Q: What does a mean-field microkinetic model on rev-vdW-DF2 (worse than guessing on published processes) give for thermal ALD of MoSi2 on Mo/Si-terminated tetragonal MoSi2(110) from MoO2Br2, then SiH3CH3 (doses: 10 Pa for 2 s then 100 Pa for 10 s, with 5 s purges) (remark: this model missed its lab check; saturation is unsure, as dense layers rebuild the surface; no growth of MoSi2, with solid C favoured; that may be false, as this functional puts deposition too far uphill)?
A: The net Mo loading per cycle at T = 100 °C is 0.00 atoms/nm², the net Si loading per cycle at T = 100 °C is 0.00 atoms/nm², the net Mo loading per cycle at T = 200 °C is 0.00 atoms/nm², the net Si loading per cycle at T = 200 °C is 0.00 atoms/nm², the net Mo loading per cycle at T = 300 °C is 0.00 atoms/nm² and the net Si loading per cycle at T = 300 °C is 0.00 atoms/nm².